Relaxed structures from a DFT study of Ge on Si's site at the Si core of the basal 30° Shockley partial in SiC (P63mc)

They can include metastable forms and reference structures, such as a clean host or a free molecule. Learned potentials proposed many of the starting structures, and made any amorphous part.

The defect in the dipole's cell (C448GeSi447), relaxed in r2SCAN:
896
Lattice="19.1785 -20.1684 -0.681 18.2296 20.1684 0.7312 0 0 12.3107" pbc="T T T"
Si 11.868 0.265 0.047
Si 20.816 -2.2 0.134
C 15.395 -0.33 0.087
C 17.274 -17.958 0.191
Si 20.836 -17.333 0.195
C 20.888 -15.442 0.249
C 20.896 -5.354 0.242
Si 19.104 -4.729 0.23
C 19.05 -2.834 0.159
C 24.428 -2.805 0.186
Si 15.491 -2.219 0.194
Si 26.204 -2.144 0.196
C 15.554 -15.434 0.285
Si 19.114 -14.809 0.259
C 19.141 -12.913 0.291
C 24.502 -12.927 0.314
Si 15.586 -12.287 0.325
Si 20.926 -12.29 0.291
C 15.593 -10.403 0.325
C 20.932 -10.398 0.303
Si 17.37 -9.772 0.302
Si 22.714 -9.763 0.324
C 17.362 -7.879 0.285
C 22.706 -7.862 0.317
Si 15.583 -7.26 0.299
Si 20.918 -7.245 0.284
C 15.562 -5.375 0.272
Si 13.782 -4.755 0.312
Si 24.471 -4.699 0.279
C 13.742 -2.862 0.276
Si 10.25 -2.317 0.337
C 13.806 -12.901 0.364
C 10.257 -10.387 0.428
C 26.288 -10.404 0.384
Si 12.037 -9.771 0.376
C 12.033 -7.89 0.356
Si 10.253 -7.284 0.418
Si 26.284 -7.213 0.392
C 10.249 -5.412 0.422
C 26.28 -5.301 0.359
Si 28.071 -9.769 0.451
C 28.066 -7.857 0.477
Si 8.479 -4.784 0.496
Si 29.895 -4.701 0.544
C 8.486 -2.905 0.535
C 31.674 -5.352 0.597
C 29.942 -2.804 0.604
Si 8.667 0.248 0.592
C 3.22 -2.845 0.666
Si 4.998 -2.221 0.65
Si 31.758 -2.197 0.689
C 5.074 -0.327 0.748
C 31.89 -0.306 0.836
Si 3.326 0.312 0.777
Si 35.424 0.32 0.837
Si 30.154 0.331 0.909
C 3.426 2.203 0.873
Si 7.051 2.788 0.938
C 8.848 2.115 0.989
C 30.267 2.216 1.023
Si 33.745 2.845 0.961
C 7.09 4.685 0.996
Si 5.304 5.338 0.964
Si 7.112 7.86 1.04
Ge 28.486 2.985 1.149
Si 10.698 5.297 1.122
Si 32.019 5.376 1.069
C 10.69 7.212 1.124
C 28.49 4.906 1.164
Si 26.702 5.438 1.241
C 26.703 7.311 1.232
Si 12.473 7.853 1.206
Si 28.488 7.909 1.173
C 12.465 9.753 1.216
Si 24.926 10.401 1.228
C 24.928 12.282 1.223
Si 12.473 12.922 1.248
C 24.998 2.249 1.315
C 12.497 4.684 1.259
C 23.182 4.752 1.323
Si 16.077 5.349 1.328
Si 21.404 5.372 1.343
C 16.052 7.246 1.284
C 21.384 7.264 1.31
Si 17.828 7.876 1.305
Si 23.154 7.897 1.285
C 17.818 9.765 1.293
C 23.15 9.777 1.266
Si 14.249 10.389 1.262
Si 19.597 10.399 1.292
C 14.254 12.29 1.282
C 19.604 12.292 1.3
Si 17.828 12.914 1.308
Si 23.158 12.909 1.27
C 17.853 14.804 1.339
C 23.174 14.792 1.301
Si 16.082 15.437 1.339
Si 21.41 15.431 1.337
Si 25.071 0.347 1.436
C 14.34 2.19 1.423
C 19.705 2.215 1.428
Si 12.524 2.786 1.354
Si 17.917 2.837 1.427
Si 23.222 2.863 1.372
C 17.865 4.726 1.359
C 16.133 17.332 1.4
Si 17.923 17.963 1.417
C 23.339 -0.3 1.526
Si 19.805 0.32 1.535
C 18.005 19.858 1.495
C 18.058 -0.322 1.575
Si 14.452 0.299 1.601
C 19.933 -17.959 1.72
Si 18.17 -17.329 1.739
C 16.393 -2.846 1.733
C 21.727 -2.824 1.695
Si 18.149 -2.21 1.686
Si 23.498 -2.184 1.69
C 12.663 -0.351 1.694
C 18.217 -15.44 1.793
Si 16.448 -14.805 1.824
Si 21.793 -14.815 1.797
C 21.819 -12.916 1.828
Si 18.252 -12.29 1.834
C 18.26 -10.402 1.84
Si 20.039 -9.768 1.838
C 14.695 -7.879 1.847
C 20.03 -7.872 1.825
Si 18.248 -7.253 1.817
C 18.225 -5.365 1.781
C 23.58 -5.337 1.82
Si 16.441 -4.739 1.793
Si 21.781 -4.719 1.776
C 27.205 -2.724 1.816
Si 12.828 -2.233 1.808
C 16.472 -12.913 1.854
Si 12.927 -12.269 1.915
Si 23.607 -12.294 1.851
C 12.929 -10.393 1.907
C 23.61 -10.397 1.869
Si 14.704 -9.769 1.867
Si 25.394 -9.761 1.914
C 25.387 -7.849 1.92
Si 12.914 -7.265 1.883
Si 23.597 -7.232 1.861
C 12.894 -5.378 1.867
Si 11.114 -4.757 1.944
Si 27.19 -4.657 1.904
Si 9.364 -9.771 1.976
C 9.362 -7.896 1.962
Si 7.589 -7.275 2.022
Si 28.965 -7.225 2.034
C 7.598 -5.399 2.045
C 11.067 -2.831 1.951
C 28.975 -5.32 2.051
Si 5.838 -4.749 2.105
Si 7.665 -2.258 2.117
Si 29.051 -2.162 2.143
Si 32.582 -4.724 2.16
C 5.876 -2.856 2.163
C 32.634 -2.828 2.229
Si 2.348 -2.209 2.216
C 7.827 -0.367 2.195
Si 34.433 -2.203 2.266
C 2.421 -0.314 2.293
Si 0.669 0.318 2.316
Si 6.026 0.287 2.277
C 34.525 -0.308 2.366
Si 32.767 0.327 2.402
Si 27.625 0.535 2.353
C 6.126 2.175 2.445
Si 4.345 2.82 2.429
C 29.273 -0.295 2.452
C 32.859 2.218 2.5
C 4.395 4.713 2.487
Si 9.781 2.727 2.62
Si 31.11 2.858 2.57
C 9.791 4.646 2.626
C 31.126 4.75 2.613
Si 8.001 5.309 2.559
C 8.008 7.222 2.585
Si 29.376 5.436 2.702
C 29.38 7.309 2.709
Si 9.793 7.849 2.653
C 9.787 9.755 2.68
Si 11.57 10.392 2.746
C 27.59 2.336 2.76
Si 25.839 2.914 2.834
C 25.828 4.79 2.798
Si 13.395 5.329 2.8
Si 24.054 5.397 2.846
C 13.375 7.231 2.76
C 24.043 7.282 2.822
Si 15.154 7.866 2.811
Si 20.493 7.884 2.846
Si 25.815 7.909 2.779
C 15.144 9.759 2.807
C 20.486 9.77 2.83
C 25.814 9.782 2.76
Si 16.926 10.394 2.829
Si 22.262 10.403 2.81
C 11.569 12.299 2.772
C 16.932 12.29 2.842
C 22.268 12.291 2.811
Si 15.153 12.914 2.831
Si 20.495 12.915 2.839
C 11.607 2.136 2.896
C 22.355 2.229 2.931
C 15.191 4.713 2.868
C 20.527 4.736 2.894
Si 18.745 5.361 2.89
C 18.721 7.255 2.85
C 15.179 14.806 2.862
C 20.517 14.801 2.87
Si 18.749 15.435 2.888
C 18.796 17.329 2.945
C 26.045 -0.258 2.992
Si 22.444 0.333 3.047
C 17.037 2.206 2.976
Si 15.239 2.824 2.95
Si 20.575 2.847 2.953
C 15.403 -0.334 3.132
C 20.697 -0.312 3.093
Si 17.149 0.31 3.089
C 19.048 -2.834 3.24
Si 20.813 -2.2 3.214
C 17.276 -17.957 3.27
Si 20.838 -17.333 3.271
C 20.889 -15.442 3.326
Si 19.115 -14.809 3.337
C 15.563 -5.375 3.347
C 20.895 -5.354 3.322
Si 19.104 -4.729 3.309
C 13.742 -2.866 3.333
C 24.444 -2.792 3.262
Si 15.491 -2.222 3.259
Si 26.231 -2.124 3.281
Si 11.792 0.255 3.295
C 15.555 -15.434 3.363
C 13.808 -12.903 3.442
C 19.142 -12.914 3.368
C 24.5 -12.924 3.392
Si 15.586 -12.288 3.401
Si 20.926 -12.29 3.369
C 15.593 -10.403 3.4
C 20.932 -10.399 3.38
Si 17.37 -9.772 3.379
Si 22.714 -9.764 3.402
C 12.033 -7.891 3.434
C 17.362 -7.879 3.361
C 22.705 -7.863 3.396
Si 15.583 -7.26 3.376
Si 20.918 -7.245 3.363
C 26.282 -5.301 3.435
Si 13.783 -4.757 3.384
Si 24.477 -4.693 3.356
C 10.256 -10.385 3.507
C 26.288 -10.404 3.462
Si 12.037 -9.772 3.452
Si 28.071 -9.769 3.528
Si 10.253 -7.285 3.486
Si 26.285 -7.212 3.469
C 10.248 -5.415 3.492
C 28.067 -7.856 3.554
Si 8.476 -4.79 3.585
Si 29.893 -4.701 3.626
C 8.474 -2.916 3.646
Si 10.229 -2.316 3.598
C 31.672 -5.352 3.675
C 3.22 -2.844 3.737
C 29.936 -2.804 3.694
Si 5 -2.221 3.72
Si 31.749 -2.188 3.774
C 5.083 -0.326 3.792
Si 3.33 0.312 3.834
Si 8.594 0.263 3.841
C 31.861 -0.294 3.931
Si 35.426 0.321 3.916
C 3.429 2.202 3.948
Si 30.102 0.352 4.003
Si 7.037 2.803 4.023
Si 33.747 2.845 4.041
Si 5.3 5.343 4.043
C 8.813 2.139 4.086
C 30.207 2.24 4.108
C 7.082 4.695 4.075
Si 32.02 5.375 4.146
Si 7.111 7.86 4.118
C 10.218 -0.506 4.16
Si 28.475 2.924 4.244
C 28.487 4.803 4.244
Si 10.7 5.297 4.197
C 10.691 7.212 4.2
C 12.503 4.688 4.33
Si 26.712 5.416 4.319
C 26.71 7.297 4.309
Si 12.473 7.852 4.283
Si 28.487 7.913 4.253
C 12.465 9.753 4.294
C 23.15 9.777 4.344
Si 14.249 10.389 4.339
Si 24.926 10.402 4.306
C 24.929 12.284 4.3
Si 12.472 12.922 4.326
Si 23.158 12.91 4.346
C 24.989 2.259 4.396
Si 12.537 2.796 4.426
Si 23.218 2.865 4.45
C 17.864 4.725 4.437
C 23.181 4.753 4.4
Si 16.076 5.348 4.406
Si 21.404 5.373 4.42
C 16.052 7.245 4.362
C 21.383 7.265 4.387
Si 17.828 7.876 4.382
Si 23.153 7.897 4.362
C 17.818 9.765 4.37
Si 19.597 10.399 4.37
C 14.253 12.29 4.36
C 19.604 12.292 4.378
Si 17.828 12.914 4.386
C 17.853 14.804 4.417
C 23.174 14.793 4.374
Si 16.082 15.437 4.416
Si 21.41 15.432 4.412
Si 25.109 0.366 4.499
C 14.357 2.191 4.495
C 19.702 2.215 4.507
Si 17.914 2.835 4.506
C 16.134 17.332 4.478
Si 17.924 17.963 4.495
C 23.359 -0.291 4.588
Si 19.795 0.319 4.615
C 18.005 19.858 4.574
C 18.04 -0.32 4.656
Si 14.537 0.298 4.663
C 19.936 -17.96 4.798
Si 18.171 -17.33 4.817
C 16.382 -2.842 4.811
C 21.732 -2.821 4.771
Si 18.142 -2.209 4.765
Si 23.503 -2.176 4.762
C 12.847 -0.366 4.751
C 18.217 -15.44 4.871
Si 16.448 -14.805 4.902
Si 21.79 -14.811 4.875
C 16.472 -12.912 4.932
C 21.818 -12.914 4.906
Si 18.252 -12.29 4.912
Si 23.606 -12.294 4.929
C 18.26 -10.401 4.918
C 23.61 -10.397 4.947
Si 14.708 -9.776 4.944
Si 20.038 -9.768 4.916
C 14.706 -7.893 4.924
C 20.029 -7.872 4.903
Si 18.246 -7.253 4.895
Si 23.597 -7.231 4.937
C 12.928 -5.418 4.945
C 18.221 -5.364 4.859
C 23.581 -5.336 4.894
Si 16.436 -4.737 4.871
Si 21.783 -4.717 4.852
C 27.196 -2.733 4.898
Si 12.873 -2.26 4.881
Si 12.925 -12.273 4.991
C 12.929 -10.395 4.984
Si 25.394 -9.76 4.992
C 9.364 -7.889 5.041
C 25.388 -7.848 4.998
Si 12.93 -7.285 4.961
Si 11.154 -4.836 5.018
Si 27.188 -4.659 4.982
C 11.167 -3.007 5.02
Si 9.365 -9.768 5.054
Si 7.588 -7.276 5.102
Si 28.965 -7.226 5.112
C 7.59 -5.404 5.126
C 28.973 -5.322 5.13
Si 5.828 -4.755 5.184
Si 32.583 -4.724 5.236
C 5.843 -2.869 5.243
Si 7.602 -2.25 5.199
Si 29.021 -2.148 5.223
C 32.637 -2.828 5.303
Si 2.355 -2.209 5.293
Si 34.434 -2.202 5.342
C 7.615 -0.357 5.295
C 2.439 -0.313 5.37
C 34.529 -0.307 5.44
Si 0.677 0.317 5.393
Si 5.929 0.303 5.368
C 29.161 -0.262 5.515
Si 32.775 0.33 5.47
C 6.102 2.189 5.525
Si 4.334 2.832 5.51
C 32.851 2.221 5.573
Si 31.099 2.864 5.64
C 4.389 4.721 5.565
Si 8.003 5.31 5.636
Si 9.8 2.74 5.687
C 9.797 4.653 5.702
C 31.128 4.752 5.691
C 8.008 7.222 5.663
Si 9.793 7.849 5.731
C 27.59 2.373 5.788
Si 29.372 5.422 5.764
C 13.374 7.229 5.839
C 29.378 7.298 5.778
C 9.787 9.755 5.757
C 25.816 9.78 5.836
Si 11.57 10.392 5.823
C 10.244 -0.515 5.9
Si 25.835 2.928 5.902
C 15.189 4.713 5.949
C 25.821 4.798 5.878
Si 13.393 5.326 5.881
Si 24.05 5.4 5.923
C 18.721 7.255 5.928
C 24.042 7.285 5.899
Si 15.154 7.865 5.889
Si 20.494 7.884 5.924
Si 25.818 7.905 5.854
C 15.144 9.758 5.884
C 20.486 9.771 5.908
Si 16.925 10.394 5.907
Si 22.262 10.403 5.887
C 11.569 12.299 5.85
C 16.932 12.29 5.92
C 22.269 12.292 5.889
Si 15.153 12.914 5.908
Si 20.496 12.915 5.917
C 15.179 14.806 5.94
C 20.518 14.802 5.948
C 25.946 -0.285 6.047
C 11.638 2.155 5.956
C 22.355 2.229 6.009
Si 15.235 2.823 6.031
Si 20.576 2.847 6.031
C 20.527 4.735 5.971
Si 18.745 5.361 5.968
Si 18.751 15.436 5.965
C 18.799 17.331 6.023
Si 22.455 0.334 6.115
Si 27.589 0.553 6.143
C 17.034 2.206 6.057
C 15.394 -0.33 6.243
C 20.705 -0.312 6.166
Si 11.868 0.266 6.202
Si 17.144 0.311 6.187
C 17.272 -17.957 6.347
C 19.05 -2.834 6.315
C 24.43 -2.801 6.341
Si 15.491 -2.219 6.349
Si 20.816 -2.2 6.289
Si 20.837 -17.332 6.351
C 15.554 -15.434 6.44
C 20.888 -15.442 6.404
Si 19.115 -14.809 6.415
C 19.142 -12.913 6.446
Si 20.926 -12.29 6.447
C 17.362 -7.879 6.44
Si 20.918 -7.244 6.44
C 15.562 -5.375 6.427
C 20.896 -5.354 6.398
Si 19.104 -4.729 6.385
Si 24.472 -4.697 6.434
C 13.741 -2.862 6.431
Si 26.207 -2.138 6.353
C 13.806 -12.903 6.52
C 24.502 -12.927 6.469
Si 15.586 -12.288 6.48
C 15.593 -10.403 6.48
C 20.932 -10.398 6.458
C 26.288 -10.404 6.54
Si 12.037 -9.773 6.531
Si 17.369 -9.772 6.458
Si 22.714 -9.763 6.479
C 12.033 -7.891 6.512
C 22.706 -7.862 6.473
Si 15.582 -7.26 6.454
Si 26.284 -7.212 6.548
C 26.28 -5.3 6.514
Si 13.782 -4.755 6.467
Si 10.25 -2.317 6.493
C 10.257 -10.389 6.583
Si 28.071 -9.769 6.606
C 28.066 -7.856 6.632
Si 10.253 -7.284 6.573
C 10.249 -5.412 6.577
Si 8.479 -4.784 6.651
Si 29.895 -4.699 6.699
C 8.486 -2.905 6.691
Si 8.667 0.248 6.747
C 31.673 -5.351 6.752
C 3.22 -2.845 6.821
C 29.94 -2.802 6.759
Si 4.998 -2.221 6.806
Si 31.754 -2.192 6.845
C 5.074 -0.327 6.904
Si 3.326 0.312 6.932
C 31.881 -0.297 6.991
Si 35.422 0.321 6.992
C 3.427 2.203 7.029
Si 30.143 0.344 7.065
C 8.848 2.115 7.145
Si 7.051 2.788 7.093
Si 33.742 2.845 7.116
Si 5.304 5.338 7.12
C 30.203 2.243 7.18
C 7.09 4.685 7.151
Si 32.019 5.375 7.225
Si 7.112 7.86 7.196
Si 28.481 2.973 7.299
C 28.491 4.829 7.319
Si 10.698 5.297 7.278
C 10.69 7.212 7.279
Si 28.488 7.905 7.328
C 12.497 4.684 7.414
Si 26.71 5.421 7.396
C 16.052 7.246 7.439
C 26.708 7.298 7.387
Si 12.473 7.853 7.361
Si 23.154 7.897 7.44
C 12.465 9.753 7.371
C 17.818 9.765 7.448
C 23.149 9.777 7.421
Si 14.249 10.389 7.417
Si 19.597 10.399 7.448
Si 24.926 10.4 7.383
C 14.253 12.29 7.437
C 24.928 12.281 7.379
Si 12.472 12.922 7.403
Si 23.158 12.909 7.425
C 24.995 2.252 7.471
Si 12.524 2.786 7.51
Si 23.22 2.864 7.528
C 17.865 4.726 7.514
C 23.181 4.753 7.478
Si 16.077 5.35 7.483
Si 21.403 5.372 7.498
C 21.384 7.265 7.465
Si 17.828 7.876 7.46
C 19.603 12.292 7.455
Si 17.828 12.915 7.464
C 17.853 14.804 7.495
C 23.174 14.792 7.456
Si 16.081 15.438 7.494
Si 21.41 15.431 7.492
Si 25.071 0.352 7.593
C 14.34 2.19 7.578
C 19.703 2.215 7.584
Si 17.916 2.837 7.583
C 16.133 17.333 7.555
Si 17.923 17.963 7.572
C 18.058 -0.322 7.73
C 23.34 -0.298 7.682
Si 19.805 0.32 7.69
C 18.004 19.859 7.65
Si 18.149 -2.21 7.842
Si 23.499 -2.182 7.845
C 12.662 -0.351 7.85
Si 14.452 0.299 7.756
C 19.933 -17.959 7.875
Si 18.17 -17.329 7.893
C 18.217 -15.439 7.948
C 18.225 -5.365 7.936
Si 16.441 -4.739 7.948
Si 21.781 -4.718 7.931
C 16.393 -2.846 7.888
C 21.728 -2.823 7.851
Si 16.448 -14.805 7.979
Si 21.793 -14.815 7.952
C 16.472 -12.912 8.01
C 21.819 -12.916 7.984
Si 18.253 -12.29 7.99
Si 23.607 -12.294 8.006
C 18.26 -10.402 7.995
C 23.61 -10.397 8.024
Si 14.703 -9.771 8.022
Si 20.039 -9.768 7.994
C 14.694 -7.88 8.002
C 20.03 -7.872 7.98
Si 12.913 -7.265 8.039
Si 18.248 -7.253 7.972
Si 23.597 -7.231 8.017
C 12.894 -5.378 8.023
C 23.581 -5.335 7.975
C 27.206 -2.722 7.972
Si 12.828 -2.234 7.963
Si 12.925 -12.274 8.069
C 12.928 -10.397 8.062
Si 9.364 -9.772 8.13
Si 25.394 -9.76 8.069
C 9.362 -7.896 8.117
C 25.387 -7.849 8.076
Si 11.114 -4.757 8.099
Si 27.19 -4.655 8.059
C 11.067 -2.831 8.106
Si 7.589 -7.275 8.177
Si 28.965 -7.225 8.189
C 7.598 -5.399 8.2
C 28.975 -5.319 8.206
Si 5.838 -4.749 8.261
Si 32.581 -4.723 8.315
C 5.876 -2.856 8.319
Si 7.665 -2.258 8.273
Si 29.052 -2.16 8.299
C 32.633 -2.826 8.382
Si 2.348 -2.209 8.371
Si 34.432 -2.202 8.421
C 7.827 -0.367 8.351
C 2.421 -0.314 8.448
Si 6.026 0.287 8.432
C 34.522 -0.306 8.52
Si 0.668 0.319 8.471
Si 27.635 0.549 8.502
C 29.275 -0.294 8.61
Si 32.764 0.329 8.557
C 6.126 2.175 8.6
Si 4.345 2.82 8.585
C 4.395 4.713 8.643
C 32.847 2.219 8.65
Si 31.095 2.861 8.72
Si 8.001 5.309 8.715
C 8.008 7.222 8.74
Si 9.781 2.727 8.775
C 9.791 4.646 8.781
C 31.126 4.751 8.77
Si 9.793 7.849 8.808
C 9.787 9.755 8.835
C 27.619 2.369 8.854
Si 29.371 5.419 8.85
C 13.375 7.231 8.916
C 29.377 7.297 8.859
Si 25.818 7.904 8.933
C 25.815 9.778 8.914
Si 11.569 10.392 8.901
C 11.569 12.3 8.927
Si 25.85 2.917 8.98
C 15.191 4.713 9.023
C 20.526 4.736 9.049
C 25.827 4.791 8.954
Si 13.395 5.329 8.955
Si 18.745 5.361 9.046
Si 24.054 5.397 9.001
C 18.721 7.255 9.006
C 24.043 7.282 8.976
Si 15.154 7.866 8.966
Si 20.493 7.884 9.002
C 15.144 9.759 8.962
C 20.486 9.77 8.985
Si 16.926 10.394 8.984
Si 22.262 10.403 8.965
C 16.932 12.291 8.998
C 22.267 12.291 8.967
Si 15.153 12.915 8.986
Si 20.495 12.915 8.995
C 15.178 14.807 9.017
C 20.517 14.801 9.025
Si 18.749 15.435 9.043
C 26.053 -0.248 9.146
C 11.607 2.136 9.052
C 17.037 2.206 9.131
C 22.351 2.229 9.084
Si 15.239 2.824 9.106
Si 20.573 2.847 9.108
C 18.796 17.329 9.1
C 20.697 -0.312 9.248
Si 17.149 0.31 9.244
Si 22.443 0.334 9.202
C 15.403 -0.334 9.287
C 17.275 -17.957 9.422
Si 20.838 -17.333 9.426
C 19.049 -2.834 9.395
C 24.447 -2.788 9.417
Si 15.491 -2.222 9.414
Si 20.813 -2.2 9.369
Si 26.236 -2.118 9.436
C 15.555 -15.434 9.517
C 20.889 -15.442 9.481
Si 19.115 -14.809 9.492
C 19.142 -12.914 9.524
C 24.5 -12.924 9.547
Si 20.926 -12.29 9.524
C 20.932 -10.399 9.535
Si 17.37 -9.772 9.534
C 17.362 -7.879 9.516
Si 15.583 -7.26 9.531
Si 20.918 -7.245 9.518
C 15.563 -5.375 9.502
C 20.895 -5.354 9.477
Si 13.783 -4.757 9.54
Si 19.104 -4.729 9.464
Si 24.478 -4.691 9.511
C 13.742 -2.866 9.488
Si 11.792 0.255 9.451
C 13.808 -12.902 9.597
Si 15.586 -12.287 9.556
C 15.593 -10.403 9.555
C 26.288 -10.404 9.617
Si 12.037 -9.772 9.607
Si 22.714 -9.764 9.557
C 12.033 -7.891 9.589
C 22.705 -7.863 9.551
Si 10.253 -7.285 9.641
Si 26.285 -7.212 9.624
C 10.248 -5.415 9.647
C 26.282 -5.301 9.59
C 10.256 -10.385 9.66
Si 28.071 -9.768 9.684
C 28.067 -7.856 9.709
Si 8.476 -4.79 9.74
C 31.673 -5.352 9.83
Si 29.894 -4.701 9.781
C 8.474 -2.916 9.802
C 29.936 -2.805 9.849
Si 10.229 -2.316 9.753
C 3.22 -2.844 9.892
Si 5 -2.221 9.875
Si 31.749 -2.189 9.93
C 5.083 -0.326 9.947
Si 3.33 0.312 9.989
Si 8.594 0.263 9.996
C 31.862 -0.294 10.088
Si 35.426 0.321 10.07
C 3.429 2.202 10.103
Si 30.103 0.35 10.161
C 8.813 2.139 10.241
Si 7.037 2.803 10.178
Si 33.746 2.845 10.191
C 7.082 4.695 10.231
Si 5.3 5.343 10.198
C 10.218 -0.506 10.315
C 30.207 2.24 10.264
Si 32.02 5.375 10.302
Si 7.111 7.86 10.273
Si 28.474 2.924 10.373
C 28.487 4.802 10.402
Si 10.7 5.297 10.352
C 10.691 7.212 10.356
Si 12.473 7.852 10.439
Si 28.487 7.913 10.404
C 12.465 9.753 10.449
C 24.988 2.259 10.54
C 12.503 4.688 10.485
Si 26.713 5.416 10.475
C 16.052 7.245 10.517
C 21.383 7.265 10.542
C 26.71 7.296 10.466
Si 17.828 7.876 10.538
Si 23.153 7.897 10.517
C 17.818 9.765 10.526
C 23.15 9.777 10.498
Si 14.249 10.389 10.495
Si 19.597 10.399 10.526
Si 24.926 10.402 10.459
C 14.253 12.29 10.515
C 19.604 12.292 10.533
C 24.929 12.284 10.455
Si 12.472 12.922 10.481
Si 17.828 12.914 10.542
Si 23.158 12.91 10.501
C 23.174 14.793 10.529
Si 12.537 2.796 10.581
Si 23.218 2.865 10.6
C 17.864 4.725 10.592
C 23.181 4.753 10.555
Si 16.076 5.348 10.561
Si 21.403 5.373 10.575
C 17.853 14.804 10.573
Si 16.082 15.437 10.571
Si 21.41 15.432 10.567
C 16.134 17.332 10.632
Si 17.924 17.963 10.65
C 23.359 -0.291 10.742
Si 25.108 0.367 10.652
C 14.357 2.191 10.65
C 19.702 2.215 10.663
Si 17.914 2.835 10.661
C 18.005 19.858 10.729
C 18.04 -0.32 10.811
Si 14.537 0.298 10.818
Si 19.795 0.319 10.77
C 21.732 -2.821 10.925
Si 18.142 -2.209 10.92
Si 23.503 -2.176 10.917
C 12.847 -0.366 10.906
C 19.936 -17.961 10.952
Si 18.17 -17.33 10.971
C 18.217 -15.44 11.026
Si 21.79 -14.811 11.031
Si 18.246 -7.253 11.05
C 18.221 -5.364 11.014
C 23.582 -5.336 11.049
Si 16.436 -4.737 11.026
Si 21.783 -4.717 11.007
C 16.382 -2.842 10.967
Si 12.873 -2.26 11.037
Si 16.448 -14.805 11.057
C 16.471 -12.912 11.088
C 21.818 -12.914 11.062
Si 12.927 -12.268 11.145
Si 18.252 -12.29 11.067
Si 23.606 -12.294 11.084
C 12.93 -10.392 11.139
C 18.26 -10.401 11.073
C 23.61 -10.397 11.103
Si 14.709 -9.775 11.1
Si 20.038 -9.768 11.071
Si 25.394 -9.76 11.147
C 14.706 -7.892 11.08
C 20.029 -7.872 11.058
Si 12.931 -7.285 11.116
Si 23.597 -7.231 11.092
C 12.928 -5.417 11.1
Si 27.188 -4.66 11.137
C 27.198 -2.734 11.053
Si 9.365 -9.768 11.208
C 9.365 -7.888 11.196
C 25.388 -7.848 11.153
Si 11.154 -4.836 11.173
C 11.167 -3.007 11.176
Si 7.588 -7.276 11.256
Si 28.965 -7.227 11.267
C 7.59 -5.404 11.281
C 28.973 -5.323 11.285
Si 5.828 -4.755 11.339
Si 32.584 -4.726 11.391
C 5.843 -2.869 11.398
Si 7.602 -2.251 11.354
Si 2.355 -2.209 11.448
Si 29.024 -2.152 11.379
C 32.639 -2.831 11.457
Si 34.436 -2.203 11.497
C 7.615 -0.357 11.451
C 2.439 -0.313 11.525
Si 0.677 0.317 11.548
Si 5.929 0.303 11.524
C 34.531 -0.308 11.594
Si 32.779 0.328 11.625
C 29.164 -0.267 11.673
C 6.102 2.189 11.68
C 32.86 2.219 11.724
Si 4.334 2.832 11.665
C 4.389 4.721 11.721
Si 9.8 2.74 11.842
Si 31.112 2.862 11.788
C 31.127 4.752 11.847
Si 8.003 5.31 11.792
C 8.008 7.222 11.818
C 27.563 2.341 11.886
C 9.797 4.653 11.858
Si 29.376 5.439 11.913
C 29.381 7.31 11.928
Si 9.793 7.849 11.886
C 9.787 9.755 11.913
Si 25.827 2.925 12.048
C 25.823 4.797 12.034
Si 13.393 5.326 12.036
C 13.374 7.229 11.995
Si 15.154 7.865 12.044
Si 25.816 7.91 12.008
C 15.144 9.758 12.04
C 25.815 9.783 11.99
Si 11.57 10.392 11.979
Si 22.263 10.403 12.043
C 11.569 12.299 12.005
C 22.269 12.292 12.044
C 10.244 -0.515 12.055
C 11.638 2.155 12.111
C 15.189 4.713 12.104
C 20.528 4.735 12.126
Si 18.746 5.36 12.123
Si 24.051 5.4 12.078
C 18.721 7.255 12.083
C 24.042 7.284 12.053
Si 20.494 7.884 12.079
C 20.486 9.77 12.063
Si 16.926 10.393 12.062
C 16.932 12.29 12.075
Si 15.153 12.914 12.063
Si 20.496 12.915 12.072
C 15.18 14.805 12.095
C 20.518 14.802 12.103
Si 18.751 15.436 12.121
C 25.94 -0.296 12.199
C 17.034 2.206 12.213
C 22.358 2.229 12.163
Si 15.235 2.823 12.186
Si 20.577 2.846 12.185
C 18.799 17.331 12.178
C 20.705 -0.312 12.321
Si 17.144 0.311 12.342
Si 22.455 0.334 12.269
Si 27.582 0.538 12.293
